Simulation summary

When the reaction O-H* + Hf(NO3)4 → O-Hf(NO3)3* + HNO3 at a full inhibitor layer of acetylacetone (enol) (bound by Hacac + OH* → C5H7O2* + H2O; 3.3 per nm²) on amorphous HfO<sub>2</sub> surface bearing 6.7 OH groups per nm² (1.19 nm² cell) is calculated with r²SCAN+rVV10 (remark: not checked against measurements; one patch of a glass that a learned potential made; the inhibitors move aside, over an unknown barrier), the final-state energy with products adsorbed, relative to reactants at infinite separation is -0.11 eV and the ΔE<sub>r</sub> for non-interacting reactants going to non-interacting products is 0.79 eV.